Calculated properties

crystal	symmetry	system	theory	remark	result
In7GaSe6S2	P3m1	Cd at the In position (site 2 of 7), substituted fraction x = 1/21	r²SCAN+rVV10	-	substitution energy 0.96 eV
Sc2ZrNi4Si4	Immm	Pb at the Si position (6-fold site), substituted fraction x = 1/16	r2SCAN meta-GGA	-	unit-cell parameter a 3.859 Å; unit-cell edge length b 6.442 Å; unit cell dimension c 12.70 Å; ⟨d⟩ from the doped site to its 6 NNs 2.571 Å; ΔV/V (per-atom volumes) 2.297 %
K2CuP	Cmcm	neutral K vacancy, 32-atom cell	DD-RSH-CAM	-	calculated largest eigenvalue gap in the neighborhood of the Fermi level 1.791 eV; cell spin magnetic moment 1 Bohr magnetons; maximum local spin moment 0.163 Bohr magnetons
Sc2SbBi	Pbcm	Se substituting for Bi, 1 in 8	DFT-LDA	doubtful: it includes the strain energy of another functional's geometry	substitution energy -1.71 eV
InGa2TeSe2	Cm	sheet, 1L nanosheet	r²SCAN+D3(BJ)-ATM	doubtful	E_vac − E_CBM 3.79 eV
MgHf4Se8	R-3m	W at the Hf position (site 1 of 2), substituted fraction x = 1/8	optPBE-vdW	-	near-Fermi-level density of states (DOS, window half-width ≈ 0.4 eV) 0.362 states/eV per atom
Mg3Y3PtSi2	P-62m	neutral antisite Pt on the Mg sublattice, calculated in a cell of 27 atoms	DFT (PBEsol)	-	near-Fermi-level density of states (DOS, window half-width ≈ 0.4 eV) 0.448 states/eV per atom
HfPtSe3Te	C2/m	-	HSE06+D3(BJ)	-	calculated band gap E_g 0.00 eV
monoclinic InVO4	C2/m	Ir at the vanadium position (site 1 of 2), substituted fraction x = 1/4	r2SCAN meta-GGA	-	cell spin magnetic moment 2 Bohr magnetons
VCo2Si3	R3m	(11-20) surface, 7.5 Å film	DFT (PBEsol)	-	WF 4.77 eV
hexagonal YGaO3	P6_3cm	Fe at the Ga position, substituted fraction x = 1/6	r2SCAN meta-GGA	-	substitution energy 1.10 eV
SrIn2Bi	-	(100) film, ≈10-Å-thick layer, indices in the ordered crystal's lattice basis	DFT (PBEsol)	-	WF 3.47 eV